Computed values

ScLa3Ge3 (P-6m2, #187) by GGA-PBE -> bulk modulus 56 GPa
BiSbSe2Te, sheet by HSE -> ionization energy 6.02 eV
ordered TaAs0.5P0.5 (Imm2, #44), hafnium-for-tantalum substitution (next to 2 As and 4 P), dopant: Hf, 10% by GGA-PBE -> lattice constant a 3.390 Å, lattice constant b 3.430 Å, lattice constant c 11.65 Å, mean distance from the doped site to its 6 nearest neighbours 2.626 Å, change in volume per atom 1.257 %
(110)-oriented MoWN surface (Imma, #74), 6.0 Å slab by GGA-PBE -> surface energy 2.63 J/m²
β-germanium(IV) nitride by DFT-LDA -> lattice constant a 7.997 Å, lattice constant c 3.062 Å, density 5.364 g/cm³, mean distance to the nearest neighbour 1.824 Å, shortest distance between two atoms 1.822 Å; vs experiment: a = 8.032, c = 3.078 Å (β); Ge3N4 (hexagonal): density = 5.25 g/cm³ (powder, 298 K)
In2Ga4As3P3 (Cm) by DFT-LDA (remark: doubtful: it includes the strain energy of another functional's geometry) -> formation energy -0.28 eV per atom
(11-20)-oriented In2NAs surface (R3m, #160), 3.9 Å slab by DFT-LDA -> ionization energy 5.39 eV
WTaS2Te2 (Cm, #8), 2D sheet, layer count 1 by vdW-DF-cx (remark: doubtful) -> work function 5.62 eV